{"formula": "F diffusion along the Rh Σ5(001) twist GB (fcc)", "xc": "RPBE", "remark": "the same calculation in r2SCAN missed its lab check", "energy of the segregated solute minus that at its most stable site in bulk Rh [eV]": -1.25}